compound; space group; system; theory; remark; surface formation energy [J/m2]
Ta4IrCo; P4/mcc; (101) surface, 3.9 Å film; DFT-LDA; doubtful: it includes the strain energy of another functional's geometry; 3.29
(110)-oriented ZrTi2Nb2N5 surface; I4mm, no. 107; 4.4 Å film; HSE; doubtful: it includes the strain energy of another functional's geometry; 1.35
(110)-oriented WSb2S surface; C2/m, no. 12; 9.4 Å film; r2SCAN+SOC; doubtful: it includes the strain energy of another functional's geometry; 0.88
(010)-oriented La5NiTe2 surface; Pbam, no. 55; 6.3 Å film; DFT-LDA; doubtful: it includes the strain energy of another functional's geometry; 0.85